Computed values

Ti₅ZrN₆ [P4/mmm, tetragonal], point defect Nᵢ⁰, periodic cell with 48 atoms | DFT-HSE06 | near-Fermi-level density of states (DOS, window half-width ≈ 0.4 eV) 0.306 states/eV per atom